At the HSE level, a neutral Ni-on-W antisite in WCoNi2 (I-4m2) (32-atom cell, from the pure elements) (remark: doubtful: it includes the strain energy of another functional's geometry) shows a defect formation enthalpy ΔHf of 1.34 eV.